First-principles data

## otherwise Cl-passivated Si(001)-2×1 surface with rebonded SB steps, reaction Br* + H* → HBr(g) (recombinative desorption) at two neighbouring rebonded atoms at a step's foot (Si-Br and Si-H), 4.73 nm² cell
transition-state theory on HSE06-D3(BJ)//r2SCAN+rVV10 with a ωB97M-V cluster correction results
remark: r2SCAN+rVV10 missed its lab check on barriers; the products lie above the transition state; the saddle may be that of another motion
decadic logarithm of the kinetic constant for passing over the barrier, k in s⁻¹, at 400 °C: -8.0
decadic logarithm of the kinetic constant for passing over the barrier, k in s⁻¹, at 600 °C: -2.9
decadic logarithm of the kinetic constant for passing over the barrier, k in s⁻¹, at 800 °C: 0.3
decadic logarithm of the kinetic constant for passing over the barrier, k in s⁻¹, at 1000 °C: 2.5

## the gas-phase dissociative ionization e⁻ + GaH(OtBu) → Ga(OtBu)⁺ + H + 2 e⁻
PBE0-D3(BJ)//ωB97X-D3(BJ) results
remark: not checked against measurements
thermodynamic threshold (T = 0 K): 9.62 eV

## L12 LuPd3, r2SCAN structure
LAK + Boltzmann transport with a constant mean free path results
remark: not checked against measurements
orbital contribution to the transverse MR ratio (3-axis avg., B·λ = 100 T·nm): 0.28 %
orbital contribution to the transverse MR ratio (3-axis avg., B·λ = 1000 T·nm): 15 %
longitudinal Lorentz-force magnetoresistance Δρ/ρ_0 (three-axis mean, B × mean free path = 100 T nm): 0.18 %
longitudinal Lorentz-force magnetoresistance Δρ/ρ_0 (three-axis mean, B × mean free path = 1000 T nm): 9.5 %

## bixbyite diindium trioxide, La replacing In, on the 24d site with 6 O neighbours at a mean 2.19 Å
DD-RSH-CAM results
remark: less sure for a partly filled d or f shell; a charge may not be stable; the host's gap may be too wide
charge-state transition level (+/0) referenced to the VBM: 1.21 eV
charge-state transition level (+/0) under the CBM: 2.47 eV

## aqueous [Cu(C3H4N2)2(H2O)4]²⁺, octahedral, doublet, ligand bound by 2 ring N, protonated at ring N ×2; ligand, in any protonation state: imidazole
ωB97M-V/SMD//B3LYP-D4 with no outer waters results
HOMO energy: -9.327 eV
LUMO level (possibly a diffuse orbital): -0.547 eV
solvation energy ΔE_solv in implicit solvent: -749.3 kJ mol⁻¹
μ (center-of-mass origin): 3.56 D

## As + Mo system (two neutral atoms in free space), lowest electronic state found, relative to the separate atoms
scalar-relativistic MP2 results
remark: not checked against measurements; less sure, as one determinant describes the pair poorly
potential energy of interaction with the atoms 1.2 Å apart: 67.01 eV

## unsupported (001) nanosheet comprising 6 cationic layers of t-HfO2 (P42/nmc), indexed on a 3.6 × 3.6 × 5.2 Å cell, with 1 NH3 taken up on each face per 25 Å² cell
r2SCAN+rVV10 results
remark: not checked against measurements; the film left that phase as it relaxed, and what it became depends on the search
mean bond length in cation plane 1 from each surface, averaged over both sides: 2.105 Å
mean bond length in cation plane 2 from each surface, averaged over both sides: 2.107 Å
mean bond length in cation plane 3 from each surface, averaged over both sides: 2.108 Å

## amorphous In-Ga-Zn oxide (In:Ga:Zn = 2:1:1), O atom (bonded to 1 In, 1 Ga and 1 Zn; 2.74 Å from the defect) (the lower in coupling of 2 such) at an O vacancy (charge +2; the missing O was bonded to 1 In and 2 Ga; nearest metals In at 2.0 Å, Ga at 2.6 Å, Ga at 2.7 Å, Zn at 3.1 Å and Zn at 3.3 Å)
r²SCAN results
remark: such values missed their lab check; a learned potential made the glass
¹⁷O quadrupole coupling C_Q (eQV_zz/h): 4.62 MHz
electric field gradient asymmetry parameter: 0.81

## aluminium nitride, vacancy–H defect pair (Vac_Al–H_i), charge 0, spin 1, about Cs symmetry, nucleus: Al with 4 N at 1.84 to 1.92 Å, 4.55 Å from the atom with the most spin
HSE results
remark: the isotropic part lacks core polarization
²⁷Al isotropic hyperfine coupling constant: -4.17 MHz
b(²⁷Al) = (A_∥ − A_iso)/2: 0.50 MHz

## the aqueous cleavage of the In-O bond of In(OH)2(H2O)-OIn(OH)2(H2O) (a cluster model of In2O3) by HF, 3 further explicit waters, etchant at 1 mol/L, a path on which the metal first binds the new group
ωB97M-V/C-PCM//B3LYP-D4 results
remark: this method missed its lab check; the metal has fewer neighbors than in many solids, so may react far more easily than its film; the metal may hold too few waters; ωB97M-V's barriers on metals are below measured ones; forms with a further bridge, which can be much lower, were left out
largest free energy barrier at 25 °C measured from the reactants or any preceding minimum: 70.3 kJ mol⁻¹
base-10 logarithm of the per-bond Eyring rate in s⁻¹ at 25 °C and an etchant concentration of 1 mol L⁻¹: 0.5

## In-Ga-Zn oxide (amorphous, 1:3:6 metal atomic ratio), O atom (bonded to 1 In, 1 Ga and 2 Zn; 2.59 Å from the defect) at an O vacancy holding one H (charge -1; as H on metal; the missing O was bonded to 1 In, 2 Ga and 1 Zn; nearest metals Ga at 1.7 Å, Ga at 1.7 Å, Zn at 1.9 Å, In at 2.6 Å and Ga at 3.2 Å)
HSE06 on r2SCAN geometries results
remark: such values missed their lab check; a learned potential made the glass; metals trap two of the electrons, and in HSE06 such forms are almost never as stable as charge +1
¹⁷O quadrupole coupling C_Q (eQV_zz/h): -2.73 MHz

## the gas-phase dissociation Co(PF3)3 → Co(PF3)2 + PF3
PBE0-D3(BJ)//ωB97X-D3(BJ) results
remark: not checked against measurements; the double hybrid and the other functionals disagree
bond dissociation energy (BDE) at 0 K: 1.62 eV

## single Au atom on free-standing monolayer 1H-MoS2 with a V_MoS3 vacancy complex (one Mo and three neighbouring S, cut from the upper face)
HSE06+rVV10 on r2SCAN+rVV10 geometries results
remark: the same calculation in r2SCAN+rVV10 missed its lab check
binding energy at the most stable site, relative to the free atom (positive = bound): 3.46 eV
saddle-point energy for permeation relative to the free atom: -2.80 eV
relative energy of the deepest site (zero: adatom on pristine sheet): -2.66 eV
transition-state energy of through-layer migration, adatom on the pristine layer as reference: -2.00 eV

## an isolated pair of neutral Ar and Kr atoms, lowest electronic state found
scalar-relativistic r2SCAN results
energy of the HOMO with the atoms 0.2 Å apart: -5.50 eV
energy of the HOMO with the atoms 0.25 Å apart: -6.15 eV
energy of the HOMO with the atoms 0.3 Å apart: -5.90 eV
energy of the HOMO with the atoms 0.35 Å apart: -6.01 eV
energy of the HOMO with the atoms 0.4 Å apart: -5.03 eV
energy of the HOMO with the atoms 0.45 Å apart: -4.46 eV

## gaseous SbH2(vinyl)
PBE0-D3(BJ) results
Sb-H bond length (central atom to ligand): 1.713 Å
Sb-C bond length (central atom to ligand): 2.136 Å
IAO atomic charge at the Sb centre: 0.43 e
Bader charge of the central Sb atom: 1.03 e

## the 180° domain wall on (100) in tetragonal BaTiO3, at -0.5% biaxial strain across the polar axis
r2SCAN+rVV10 results
remark: not checked against measurements
calculated bandgap energy (of a single domain, on the supercell's k-mesh): 2.28 eV
calculated bandgap energy (with the walls, on the supercell's k-mesh): 2.27 eV
ΔE_v (relative to single domain): 0.00 eV
conduction band edge relative to a single domain's: -0.01 eV

## gallium zinc oxide (amorphous, 1 Ga per 2 Zn), O atom (bonded to 1 Ga and 3 Zn; 3.56 Å from the defect) at interstitial H (charge +1; as a hydroxyl; nearest metals Zn at 2.5 Å, Zn at 2.7 Å, Zn at 2.8 Å, Ga at 2.8 Å and Ga at 3.1 Å)
r²SCAN results
remark: such values missed their lab check; a learned potential made the glass; includes a lasting rearrangement of the glass
¹⁷O quadrupole coupling C_Q (eQV_zz/h): 2.08 MHz
electric field gradient asymmetry parameter: 0.29

## gas-phase EI fragmentation Ta(CF3)F4 + e⁻ → [Ta(CF3)F3]⁺ (rearrangement ion) + F + 2e⁻
B2GP-PLYP-D3(BJ)//ωB97X-D3(BJ) results
remark: not checked against measurements
thermodynamic threshold (T = 0 K): 12.58 eV

## elemental iron (space group No. 229), N interstitial, ferromagnetic, most stable site, N next to 6 Fe, N taken from N2 gas
RPBE results
remark: this method missed its lab check on heats of solution
solution energy without ZPE correction: 0.32 eV
ZPE-corrected solution energy: 0.34 eV

## gas-phase dissociative electron attachment e⁻ + SnMe3(acac) → SnMe2(acac)⁻ (rearranged) + CH3, acac: acetylacetonato
PBE0-D3(BJ)//ωB97X-D3(BJ) results
remark: not checked against measurements
thermodynamic threshold (T = 0 K): 0.57 eV

## uncovered (111) face of copper, O atom (in O2; bonded to O, and to 2 Cu of the surface) of reacted O3 (split into O2 (on Cu) and O (on Cu)), coverage 1.14 per nm²
r2SCAN ΔSCF on r2SCAN+rVV10 geometries results
remark: other products may be lower
E_B(O 1s) (E_F = 0, calibrated to one experimental line): 530.38 eV

## gas-phase dissociative ionization e⁻ + SiHEt2 → SiHEt + C2H5⁺ + 2 e⁻
CCSD(T)//ωB97X-D3(BJ) results
remark: not checked against measurements
thermodynamic threshold (T = 0 K): 10.66 eV

## Ni/Si-terminated NiSi(111) with adsorbed SiClI
RPBE//rev-vdW-DF2 results
remark: the same calculation in rev-vdW-DF2 missed its lab check; the surface itself rearranges; a bond is so stretched that an adsorbate may be little more than its pieces; some starts fell apart, so it may be short-lived
E_form using HCl, SiH4, HI and H2 gases as references: -1.80 eV

## MoCl4 + SiH(CH3)3 → MoHCl3 + SiCl(CH3)3 (gas-phase ligand exchange)
PW6B95-D3(BJ)//ωB97X-D3(BJ) results
remark: not checked against measurements
Δ_rH(298 K): -3.7 kJ mol⁻¹